| formula | symmetry | method | result |
|---|---|---|---|
| HfAu9 | C2/m | r2SCAN | mean net atomic charge of Hf from Bader analysis 1.96 e; mean net atomic charge of Au from Bader analysis -0.22 e |
| YMo$_{16}$O$_{44}$ | P1, No. 1 | r2SCAN+U | bulk modulus 35 GPa |
| Na$_2$(HF$_2$)F$_2$ | P2/m, No. 10 | r2SCAN shifted to the HSE06 gap | long-wavelength refractive index 1.37; high-frequency dielectric constant ε$_∞$ 1.88; index of refraction at 589 nm 1.39; long-wavelength birefringence 0.302; double refraction for 589 nm light 0.348; Abbe coefficient 21 |
| CaAu2Ga3 | C2/m | r2SCAN | bare plasma frequency ω$_{pl}$ 4.60 eV; Fermi-surface rms average of v$_F$ 6.75 ×10⁵ m/s; λ × ρ$_0$ 17.0 ×10⁻¹⁶ Ω m²; minimum plasma energy ħω_p 3.42 eV; highest plasma frequency ω$_p$ in any direction 5.82 eV; figure of merit ρλ along the optimal transport axis 11.3 ×10⁻¹⁶ Ω m² |